According to HSE06 ΔSCF on r²SCAN+rVV10 geometries, an N atom (in C3CoNO4; bonded to O and Co, and to Si of the surface) of reacted Co(CO)3(NO) (inserted into a surface Si-Si bond) on H–Si(100)(2×1) with one Si–H bond per dimer atom (θ = 0.85 nm⁻²) (remark: its lab check passed, but had no case like this; other products may be lower; less sure, as electrons probably drifted into a level that the hole pulls down) has a core-level N 1s binding energy (from the vacuum level of the adsorbate-free surface, calibrated to one measured line) of 403.23 eV.